First-principles data

Formula	Space group	System	Method	Theoretical bandgap [eV]
TiIrCoAl	F-43m	at 12 GPa	GGA-PBEsol	0.00